Computed values

* low-density amorphous structure of InGaZnO₄ at 4.75 grams per cubic centimetre, O atom (bonded to 1 In and 2 Zn; 3.37 Å from the defect) at an O vacancy (charge +2; the missing O was bonded to 3 In and 1 Ga; nearest metals In at 2.4 Å, In at 2.6 Å, Ga at 2.7 Å, In at 3.0 Å and Zn at 3.6 Å): LAK on r2SCAN geometries (remark: such values missed their lab check; a learned potential made the glass; the structure isn't a minimum in HSE06; includes a lasting rearrangement of the glass) quadrupole coupling C_Q of ¹⁷O 5.64 MHz